Zr6TiIn (P4/mmm) was studied in DFT-r2SCAN, where its plasma frequency equals 2.30 eV, its rms Fermi velocity equals 1.97 ×10⁵ m/s, its resistivity times mean free path equals 19.9 ×10⁻¹⁶ Ω m², its lowest plasma frequency equals 2.17 eV, its highest plasma frequency equals 2.36 eV and its resistivity times mean free path along best axis equals 18.6 ×10⁻¹⁶ Ω m².
Within DFT-r2SCAN, Hf5Ga3B (P63/mcm) is found to have a plasma frequency of 2.84 eV, a rms Fermi velocity of 3.33 ×10⁵ m/s, a resistivity times mean free path of 21.6 ×10⁻¹⁶ Ω m², a lowest plasma frequency of 1.67 eV, a highest plasma frequency of 4.31 eV and a resistivity times mean free path along best axis of 10.1 ×10⁻¹⁶ Ω m².
Within DFT-r2SCAN, orthorhombic LaMgPtAl (No. 36) is found to have a plasma frequency of 3.12 eV, a rms Fermi velocity of 4.52 ×10⁵ m/s, a resistivity times mean free path of 23.9 ×10⁻¹⁶ Ω m², a lowest plasma frequency of 2.88 eV, a highest plasma frequency of 3.25 eV and a resistivity times mean free path along best axis of 22.2 ×10⁻¹⁶ Ω m².
orthorhombic Sc3RuCu2 (No. 65) was studied in DFT-r2SCAN, where its plasma frequency equals 4.16 eV, its rms Fermi velocity equals 4.15 ×10⁵ m/s, its resistivity times mean free path equals 12.4 ×10⁻¹⁶ Ω m², its lowest plasma frequency equals 4.05 eV, its highest plasma frequency equals 4.24 eV and its resistivity times mean free path along best axis equals 11.9 ×10⁻¹⁶ Ω m².
orthorhombic Tm2Pt (No. 62) was studied in DFT-r2SCAN, where its plasma frequency equals 2.53 eV, its rms Fermi velocity equals 2.66 ×10⁵ m/s, its resistivity times mean free path equals 21.9 ×10⁻¹⁶ Ω m², its lowest plasma frequency equals 1.77 eV, its highest plasma frequency equals 3.15 eV and its resistivity times mean free path along best axis equals 14.3 ×10⁻¹⁶ Ω m².
Within DFT-r2SCAN, monoclinic LaFeAl (No. 12) is found to have a plasma frequency of 1.56 eV, a rms Fermi velocity of 2.33 ×10⁵ m/s, a resistivity times mean free path of 50.9 ×10⁻¹⁶ Ω m², a lowest plasma frequency of 1.39 eV, a highest plasma frequency of 1.66 eV and a resistivity times mean free path along best axis of 44.3 ×10⁻¹⁶ Ω m².
hexagonal Mg14ZnSb (No. 187) was studied in DFT-r2SCAN, where its plasma frequency equals 4.62 eV, its rms Fermi velocity equals 7.13 ×10⁵ m/s, its resistivity times mean free path equals 17.3 ×10⁻¹⁶ Ω m², its lowest plasma frequency equals 4.26 eV, its highest plasma frequency equals 5.28 eV and its resistivity times mean free path along best axis equals 14.2 ×10⁻¹⁶ Ω m².
half-Heusler UPtSn was studied in DFT-r2SCAN, where its plasma frequency equals 0.59 eV, its rms Fermi velocity equals 1.19 ×10⁵ m/s and its resistivity times mean free path equals 246 ×10⁻¹⁶ Ω m².